MoWO4, ultrathin sheet by DFT-r2SCAN => CBM depth below vacuum 5.51 eV
tantalum pentoxide (110) surface (No. 65), 11.1 Å thick layer by DFT-PBE => CBM depth below vacuum 4.11 eV; vs measured: Ta2O5 (phase not stated): electron affinity 3.3 eV
antimony telluride (No. 166), ultrathin sheet, 3 layers thick by r2SCAN+rVV10 => CBM depth below vacuum 4.28 eV
wurtzite cadmium oxide (10-10) surface (No. 186), 15.7 Å thick layer by DFT (LDA) => CBM depth below vacuum 5.84 eV
TiSe2, Hf substituting for Ti in a sheet, 1 in 12 by RPBE => CBM depth below vacuum 5.23 eV
SnGeO4 (100) surface (No. 31), 7.7 Å thick layer by PBEsol+D3(BJ) => CBM depth below vacuum 6.30 eV
Ti2N2ClBr (No. 160), ultrathin sheet, 3 layers thick by rSCAN (remark: doubtful) => CBM depth below vacuum 5.38 eV
β-yttrium disilicate (110) surface (No. 12), 10.7 Å thick layer by DFT-PBE => CBM depth below vacuum 1.98 eV